{"compound": "InGa₇Al₂₄N₃₂", "space_group": "Cm", "method": "r2SCANh", "theoretical band gap E_g [eV]": 4.7}
{"compound": "La₃CuSiS₇ (303̄1)", "space_group": "P6₃", "method": "DFT (r2SCAN)", "remark": "perhaps lowered by a distortion", "surface energy per unit area [J/m2]": 0.8}
{"compound": "AcMg₄Pd₂", "space_group": "P4₂/mnm", "method": "DFT (r2SCAN)", "bulk elastic modulus [GPa]": 62}
{"compound": "V6O13", "space_group": "C2/m", "system": "(001) surface", "method": "r2SCAN+U+rVV10", "vacuum work function [eV]": 5.5}
{"compound": "La3BiO6", "space_group": "R-3", "method": "DFT (r2SCAN)", "position of the hole polaron level relative to the valence band edge [eV]": 1.95, "self-trapped hole (STH) binding energy [eV]": 0.88}
{"compound": "Hf₇RuPd₁₆Sn₈", "space_group": "Fm3̄m", "method": "DFT (r2SCAN)", "volume [Å³/atom]": 17}
{"compound": "A15 Nb₃Si (2 2 1)", "space_group": "Pm3̄n", "method": "DFT-PBEsol", "vacuum work function [eV]": 3.9}
{"compound": "chalcopyrite cadmium silicon arsenide", "space_group": "I4̄2d", "method": "r2SCAN+rVV10", "minimum swap energy ΔE_swap over pairs of unlike atoms [eV]": 1.84}